First-principles data

* Fe₂CoMn (R3m, #160), (0001) biaxial strain, ε = -0.5%: CHGNet 0.3.0 (machine-learned potential) atomic volume 10.6 Å³/atom
* Li2OsFeN6 (R-3), at 16 GPa: DFT-PBE volumetric change -9.523 %
* Hf₃N₂ (R3m, #160), (101̄0) biaxial strain, ε = +1.6%: DFT-PBEsol atomic volume 13.9 Å³/atom
* M'-type GdTaO₄, (100) biaxial strain, ε = +4.5%: DFT-PBEsol distance from O to its farthest first-shell neighbor 2.016 Å, (100) out-of-plane strain -3.280 %
* Ag₂PbSnS₄ (C2/m, #12), uniaxially strained by +1.6% along [100]: DFT (LDA) electronic DOS in a window of about ±0.2 eV centered on the Fermi energy 0.223 states/eV per atom
* Pb₃ZrTi₂O₉ (P4mm, #99): MS2 (remark: doubtful: it includes the strain energy of another functional's geometry) formation enthalpy -2.38 eV atom⁻¹
* ScInN₂ (P3m1, #156): GW (G₀W₀@PBEsol) computed band gap 2.24 eV
* ilmenite NaBiO₃ (R3̄, #148): DFT-PBEsol (remark: doubtful) directionally averaged hole effective mass (harmonic mean) 4.544 m_0
* Ge2S3Se (Imm2): optB88-vdW electronic DOS in a window of about ±0.4 eV centered on the Fermi energy 0.196 states/eV per atom
* GeSiO₄ (P321, #150), -2.4% (0001) biaxial strain, out-of-plane dimension fixed: DFT-r2SCAN CBM effective mass 0.56 m_0
* GeSi3 (R3): DFT (LDA) computed band gap 0.31 eV
* L12 Pt3Ga (Pm-3m), -0.75% uniaxial strain along [111]: DFT-PBEsol computed band gap 0.00 eV
* RbHgH₃ (Pm3̄m, #221): DFT-PBEsol ρ 6.888 g/cc, average nearest-neighbor distance ⟨d_NN⟩ 2.228 Å, a-axis lattice constant 4.115 Å, average Rb-site bond length (12 nearest neighbors) 2.910 Å
* YScAlN₃ (Imm2, #44): DFT-PBEsol computed minimum direct band gap 1.026 eV
* LaInGa (P6̄m2, #187), (101̄0) biaxial strain, ε = -0.75%: DFT-PBEsol electronic DOS in a window of about ±0.2 eV centered on the Fermi energy 0.564 states/eV per atom, ⟨v_F⟩ 4.951 10⁵ m/s, total energy per atom referenced to zero strain 1.370 meV/atom, ⟨σ_∥⟩ (tension positive) -0.990 GPa
* W3MoSe4Te4 (Pmm2), +1% uniaxial strain along [001]: PBE+D3(BJ) atomic volume 22.4 Å³/atom
* SnGe₃S₂Se₂ (Pm, #6), uniaxially strained by +2.4% along [010]: rev-vdW-DF2 atomic volume 23.2 Å³/atom
* BaSi6N8 (Imm2), +0.5% biaxial strain in the (100) plane: DFT-r2SCAN atomic volume 12.1 Å³/atom
* MnTi₂SnO₆ (R3, #146), (0001) biaxial strain, ε = +0.5%: DFT-PBEsol a-axis lattice constant 5.263 Å, unit-cell edge length c 14.56 Å, ρ 5.211 g/cc, average nearest-neighbor distance ⟨d_NN⟩ 1.963 Å, minimum first-shell distance around Sn 2.367 Å, distance from Sn to its farthest first-shell neighbor 2.491 Å
* Pd₂GeSi (P4mm, #99), +0.75% shear, axes [110] and [001]: DFT-PBE electronic DOS in a window of about ±0.2 eV centered on the Fermi energy 0.252 states/eV per atom, ⟨v_F⟩ 7.343 10⁵ m/s, total energy per atom referenced to zero strain 0.165 meV/atom, σ_shear 0.459 GPa
* MgHgSe2 (R3m): DFT-PBEsol (remark: without LO-TO splitting) top zone-centre optical mode 270 cm⁻¹
* B2 NiAl (Pm-3m), -0.8% biaxial strain in the (110) plane: PET-MAD-S 1.6 (machine-learned potential) (remark: without LO-TO splitting) top zone-centre optical mode 319 cm⁻¹
* Sc₂InAlN₄ (I4̄m2, #119), +1.6% (100) biaxial strain, out-of-plane dimension fixed: DFT-PBEsol total energy per atom referenced to zero strain 8.104 meV/atom, ⟨σ_∥⟩ (tension positive) 7.323 GPa
* SnO (Pmn21), -2.4% biaxial strain in the (010) plane: HSE06@PBE computed minimum direct band gap 2.600 eV [experiment: unstrained SnO (P4/nmm): smallest direct gap = 2.27 eV]
* TaNb₃P₄ (C2, #5): DFT (LDA) (remark: doubtful: it includes the strain energy of another functional's geometry) formation enthalpy -1.11 eV atom⁻¹
* Fe₂Co₃Ni₃ (Pmmm, #47): PET-OMat-S (machine-learned potential) bulk elastic modulus 181 GPa
* PbRuO₄ (Cmmm, #65), P = 4 GPa: DFT-PBE magnetic moment 0.00 Bohr magnetons per atom
* MnCo₂Pd (P4mm, #99), uniaxially strained by +3% along [110]: DFT-PBE atomic volume 13.0 Å³/atom
* Ta₂O₅ (C2/m, #12), (100) biaxial strain, ε = +1%: DFT-PBE distance from O to its farthest first-shell neighbor 2.082 Å, (100) out-of-plane strain -0.557 %
* CoTaSe₂Te₂ (P6̄m2, #187): r2SCAN+rVV10 atomic volume 22.7 Å³/atom
* Al₅InN₆ (P31m, #157), +3% (0001) biaxial strain, out-of-plane dimension fixed: DFT-PBE (remark: without LO-TO splitting) top zone-centre optical mode 682 cm⁻¹
* Ti₃NbB₄ (Pm, #6), (010) biaxial strain, ε = -3.6%: DFT-r2SCAN electronic DOS in a window of about ±0.2 eV centered on the Fermi energy 0.416 states/eV per atom